{"formula": "In2AlN3", "sg": "Cmc21", "case": "neutral In-on-Al antisite, 36-atom cell", "xc": "PBE0@PBE", "calculated largest energy gap near the Fermi level [eV]": 2.475, "calculated HOMO-LUMO gap [eV]": 2.475}
{"formula": "ordered Sn0.4Si0.6C", "sg": "Cm", "case": "neutral Si on the Sn site (site 1 of 2), periodic cell with 30 atoms", "xc": "r2SCAN", "calculated largest energy gap near the Fermi level [eV]": 1.502, "calculated HOMO-LUMO gap [eV]": 1.502}